According to r²SCAN with a full core hole, an O atom (neighbours Zn at 1.95 Å (which has 4 O), Zn at 1.95 Å (4 O), Zn at 2.02 Å (4 O), Zn at 2.04 Å (4 O); 3.45 Å from the defect) at an O vacancy (charge 0; the missing O was bonded to 1 In, 1 Ga and 1 Zn; nearest metals Zn at 1.4 Å, Ga at 1.7 Å, In at 1.9 Å, Zn at 2.8 Å and Zn at 3.4 Å) in underdense amorphous InGaZnO₄ of density 5.53 g/cm³ (1 eV broadening, energy scale calibrated to ZnO's measured peak) (remark: not checked against measurements; a learned potential made the glass) has a cross section at the 1st of 4 maxima in the O K-edge NEXAFS spectrum of 1.12 Mb, a σ_peak (O K-edge, 2nd of 4 peaks) of 1.05 Mb, an O K-edge XANES intensity at the top of peak 3 of 4 (as a cross section) of 0.63 Mb and a cross section at the 4th of 4 maxima in the O K-edge XANES of 0.45 Mb.
At the r²SCAN with half a core hole level, an O atom (neighbours Ga at 1.85 Å (which has 4 O), Zn at 1.94 Å (4 O), In at 2.06 Å (5 O)) in amorphous In-Ga-Zn oxide (In:Ga:Zn = 3:1:2) (defect-free, quenched sample 3, 1 eV broadening, energy scale calibrated to ZnO's measured peak) (remark: not checked against measurements; a learned potential made the glass) shows a cross section at the 1st of 4 maxima in the O K-edge NEXAFS spectrum of 0.89 Mb, a σ_peak (O K-edge, 2nd of 4 peaks) of 1.27 Mb, an O K-edge XANES intensity at the top of peak 3 of 4 (as a cross section) of 0.50 Mb and a cross section at the 4th of 4 maxima in the O K-edge XANES of 0.49 Mb.